InAlSbBi in R3m, (11-20) surface, 9.2 Å film by PBE+rVV10L → valence band maximum below the vacuum level 4.5 eV
Pb4SnTe5 in R-3m, no. 166 by GGA-PBEsol → enthalpy of formation -0.4 eV per atom
Si, (110)-oriented surface, 9.6 Å thick hydrogen-passivated film by GGA-PBEsol → distance between the slab's top and bottom atomic planes, not counting H 7.644 Å, shortest distance between non-H atoms 2.341 Å
ScSbSeTe2, neutral antisite antimony on the scandium sublattice (SbSc) in a sheet, 35-atom cell, μi = μi(pure element) by optB88-vdW (remark: doubtful: it includes the strain energy of another functional's geometry) → defect formation energy 2.8 eV
InGaAlP3 in P3m1, Sc substituting for In, 1 in 4 by GGA-PBEsol → a-axis length 3.934 Å, lattice parameter c 9.793 Å, average of the 4 shortest interatomic distances from the doping site 2.501 Å, volume change per atom -0.193 %
Zr3CN2 in P-3m1, no. 164, neutral missing zirconium atom (VZr) (next to 6 N), 24-atom cell, μi = μi(pure element) by GGA-PBEsol → defect formation energy 4.2 eV
Ca4CTeI2 in C2/m by HSE06@PBE → calculated smallest direct gap 1.837 eV
ordered BiSbSe1.5Te1.5 in Cm, no. 8, neutral antisite bismuth on the antimony sublattice (BiSb) (site 1 of 2), 30-atom cell, μi = μi(pure element) by PET-OMat-S+D3(BJ) (machine-learned potential) → defect formation energy -0.3 eV